| Compound | Symmetry | Case | Method | Density of states within about 0.4 eV of the Fermi energy [states/eV per atom] |
|---|---|---|---|---|
| Al3Ir | P6_3/mmc | tantalum substitutional on iridium, Ta doping level: 25% | PBEsol | 0.296 |